Calculated properties

Compound & Symmetry & Method & Remark & ΔH_mix relative to CsPbInCl6 (P312) and CsPbInBr6 (P312) [meV per atom] \\
\hline
CsPbInBr4Cl2 & C2 & WC & doubtful: it includes the strain energy of another functional's geometry & -1.364 \\